DFT results

The reaction O-Hf(MeCp)2(OMe)* + H2O → O-Hf(MeCp)2(OH)* + MeOH (co-reactant's ligand exchange; following O-H* + Hf(MeCp)2Me(OMe) → O-Hf(MeCp)2(OMe)* + CH4; the grafted Hf is bonded to one O of the surface) on α-cristobalite SiO2(101) with 4.9 single silanols per nm² (1.63 nm² cell) was studied in transition-state theory on r²SCAN+rVV10 (remark: this method missed its lab check on barriers; a higher saddle may lie on the way), where its base-10 logarithm of the rate constant (s⁻¹) at 300 °C, with the adsorbed state as the initial state equals 0.8 and its base-10 logarithm of the rate constant (s⁻¹) at 400 °C, with the adsorbed state as the initial state equals 2.4. The etch step (*N)2(*NH)HfF + HF(g) + H2O(g) → (*N)2HfF2···*NH2 + H2O(g) (HF adding across the Hf-N back bond (to *NH), with H2O as the proton's relay; Hf in place of the reacting Si atom; the site also has a dative bond to *NH) on β-Si$_3$N$_4$(0001) with NH$_2$ and NH coverages of 6.0 and 6.0 nm⁻² (1.50 nm² supercell) was studied in transition-state theory on HSE06-D3(BJ)//r²SCAN+rVV10 with a ωB97M-V cluster correction (remark: r2SCAN+rVV10 missed its lab check on barriers), where its log10 of the forward rate constant (s⁻¹) at 25 °C, starting from the adsorbed reactant equals 5.2, its log10 of the forward rate constant (s⁻¹) at 250 °C, starting from the adsorbed reactant equals 8.7 and its log10 of the forward rate constant (s⁻¹) at 600 °C, starting from the adsorbed reactant equals 10.5.